compound & system & functional & remark & absorption energy (C taken from gaseous CH4 minus 2 H2, negative if exothermic) [eV] & energy relative to C on the surface [eV] \\
\hline
C absorbed interstitially just under the (110) surface of Rh & 1.6 C atoms/nm², lowest-energy site 2.15–4.3 Å below the surface & r²SCAN+rVV10 on rescaled rev-vdW-DF2 geometries & the same calculation in rev-vdW-DF2 missed its lab check on pure metals & 2.32 & 1.10 \\